First-principles data

r2SCAN+U run on Ba2MnF6 (20-21) surface in No. 164 (remark: perhaps lowered by a distortion) finished: surface energy = 0.54 J/m2
DFT-r2SCAN run on CaNi2Ge2 (0 0 1) surface in No. 139, spin-restricted finished: surface energy = 1.19 J/m2
DFT-r2SCAN run on Pt2V8O15 (1 0 -2) surface in No. 15 finished: surface energy = 1.14 J/m2
DFT-r2SCAN run on Ag3SbS4 (1 1 0) surface in No. 121 finished: surface energy = 0.32 J/m2
DFT-r2SCAN run on Mn4As3 (0 0 1) surface in No. 12 finished: surface energy = 0.84 J/m2
DFT-r2SCAN run on BaBe2N2 (0 0 1) surface in No. 140 (remark: may be polar) finished: surface energy = 1.69 J/m2
DFT-r2SCAN run on ScInS3 in I41/amd, (112) surface finished: surface energy = 0.50 J/m2
DFT-r2SCAN run on LuNiC2 in Amm2, (101) surface, no spin finished: surface energy = 1.87 J/m2